1. ordered In0.5Ga0.5N (P3m1, #156), point defect P_{N} (site 2 of 6), sublattice concentration 1/18: DFT (PBE) a-axis lattice constant 3.431 angstrom, cell length c 16.91 angstrom, average bond length at the dopant site (4 nearest neighbors) 2.374 angstrom, relative variation of the volume per atom 3.306 %
2. spinel ZnGa2O4 (Fd-3m, #227): DFT (PBE) a-axis lattice constant 8.448 angstrom, density 5.923 g/cm^3, average nearest-neighbor distance 2.004 angstrom, average distance from Ga to its 6 nearest neighbors 2.019 angstrom; vs lab value: a = 8.34 Å (H1_1 (spinel type), diffraction), density = 6.1544 g/cm³